DFT results

Q: What does PET-OMat-S (machine-learned potential) give for the (11-20) surface of Ba2PtCuZn6 [R-3m] (9.9 Å film)?
A: The surface energy is 0.68 J/m².

Task: estimate the HSEsol result for the (110) surface of In2GaAlSe6 [C2/c] (8.7 Å film) (remark: doubtful: it includes the strain energy of another functional's geometry).
Answer: surface energy 0.35 J/m²

Q: What does hybrid DFT (HSE06) give for Ga<sub>2</sub>NiBa(001) [#63] (3.5 Å thick layer) (remark: doubtful: it includes the strain energy of another functional's geometry)?
A: The surface energy is 0.96 J/m².

Task: estimate the rMS-RPBEl result for Rb<sub>2</sub>GeClBr<sub>3</sub>(100) [#71] (12.9 Å thick layer) (remark: doubtful: it includes the strain energy of another functional's geometry).
Answer: surface energy 0.11 J/m²

Q: What does DFT (PBEsol) give for CuTiHf(110) [#107] (6.4 Å thick layer)?
A: The surface energy is 2.15 J/m².

Q: What does DFT (r2SCAN) give for Al<sub>5</sub>Cu(101) [#123] (5.4 Å thick layer)?
A: The surface energy is 1.11 J/m².

Task: estimate the PET-OMat-S (machine-learned potential) result for CoPTe(100) [#31] (9.0 Å thick layer).
Answer: surface energy 0.89 J/m²

Task: estimate the MACE-MPA-0 (machine-learned potential) result for GaIn<sub>8</sub>Pt<sub>3</sub>(111) [#221] (3.7 Å thick layer).
Answer: surface energy 0.59 J/m²

Q: What does hybrid DFT (HSE06) give for IrCs<sub>2</sub>OCl<sub>5</sub>(001) [#63] (12.9 Å thick layer)?
A: The surface energy is 0.07 J/m².

Q: What does DFT (r2SCAN) give for the (110) surface of Sc3Ru2Au [P4/mmm] (9.2 Å film)?
A: The surface energy is 1.85 J/m².

Q: What does DFT (r2SCAN) give for the (001) surface of RhNbO4 [P2/c] (10.2 Å film)?
A: The surface energy is 1.59 J/m².

Q: What does DFT (r2SCAN) give for Co<sub>6</sub>HfSi<sub>6</sub>(10-11) [#191] (11.0 Å thick layer)?
A: The surface energy is 2.19 J/m².

Task: estimate the DFT (PBEsol) result for ZnPtSr(100) [#129] (4.3 Å thick layer).
Answer: surface energy 0.84 J/m²

Q: What does DFT (r2SCAN) give for Sc<sub>3</sub>GeS<sub>2</sub>(11-20) [#164] (5.6 Å thick layer)?
A: The surface energy is 1.36 J/m².

Q: What does BEEF-vdW give for Mo<sub>2</sub>NbTa(010) [#35] (4.6 Å thick layer) (remark: doubtful: it includes the strain energy of another functional's geometry)?
A: The surface energy is 2.66 J/m².

Task: estimate the rev-vdW-DF2 result for PtLa(110) [#225] (16.8 Å thick layer).
Answer: surface energy 1.20 J/m²

Q: What does vdW-DF-cx give for Sn<sub>6</sub>Au<sub>2</sub>Pd(100) [#12] (5.0 Å thick layer) (remark: doubtful: it includes the strain energy of another functional's geometry)?
A: The surface energy is 0.83 J/m².

Q: What does optB86b-vdW give for RhIr<sub>2</sub>(001) [#71] (4.0 Å thick layer) (remark: doubtful: it includes the strain energy of another functional's geometry)?
A: The surface energy is 3.42 J/m².

Q: What does DFT (r2SCAN) give for CrNa<sub>2</sub>KO<sub>4</sub>(100) [#121] (8.6 Å thick layer)?
A: The surface energy is 0.55 J/m².

Task: estimate the hybrid DFT (HSE06) result for Pt<sub>2</sub>YBa(110) [#123] (5.0 Å thick layer) (remark: doubtful: it includes the strain energy of another functional's geometry).
Answer: surface energy 0.64 J/m²

Task: estimate the EAM (force field) result for Ni<sub>4</sub>Pd(110) [#87] (4.0 Å thick layer).
Answer: surface energy 2.06 J/m²

Task: estimate the hybrid DFT (HSE06) result for the (110) surface of TiNbCN [I41md] (6.1 Å film) (remark: doubtful: it includes the strain energy of another functional's geometry).
Answer: surface energy 3.21 J/m²

Task: estimate the hybrid DFT (HSE06) result for Mn<sub>3</sub>Sr<sub>2</sub>As<sub>2</sub>O<sub>2</sub>(100) [#139] (7.8 Å thick layer) (remark: doubtful: it includes the strain energy of another functional's geometry).
Answer: surface energy 0.90 J/m²

Task: estimate the SevenNet-l3i5 (machine-learned potential) result for Pd<sub>3</sub>Fe(11-20) [#166] (6.8 Å thick layer).
Answer: surface energy 1.26 J/m²

Q: What does DFT (r2SCAN) give for PtWNb<sub>6</sub>(100) [#139] (4.6 Å thick layer)?
A: The surface energy is 2.37 J/m².

Q: What does DFT (PBEsol) give for the (10-10) surface of NbMnAs [P-62m] (16.7 Å film) (remark: not the ground state; doubtful)?
A: The surface energy is 2.15 J/m².

Task: estimate the PET-OMAD-S (machine-learned potential) result for BiSc<sub>3</sub>Te<sub>2</sub>(110) [#139] (8.8 Å thick layer).
Answer: surface energy 0.47 J/m²

Q: What does hybrid DFT (HSE06) give for ZnNi<sub>3</sub>Sc<sub>2</sub>(10-10) [#194] (8.6 Å thick layer) (remark: doubtful: it includes the strain energy of another functional's geometry)?
A: The surface energy is 1.75 J/m².

Q: What does DFT (r2SCAN) give for VCa<sub>3</sub>N<sub>3</sub>(001) [#63] (5.0 Å thick layer)?
A: The surface energy is 0.88 J/m².

Task: estimate the PET-OMat-S (machine-learned potential) result for Zn<sub>2</sub>AuMn(100) [#119] (8.0 Å thick layer).
Answer: surface energy 1.09 J/m²

Task: estimate the r2SCAN+rVV10 result for Zn<sub>3</sub>Ni<sub>2</sub>Pd<sub>2</sub>(10-11) [#166] (7.0 Å thick layer).
Answer: surface energy 1.98 J/m²

Task: estimate the hybrid DFT (HSE06) result for RhInO<sub>3</sub> perovskite(100) (10.8 Å thick layer).
Answer: surface energy 1.63 J/m²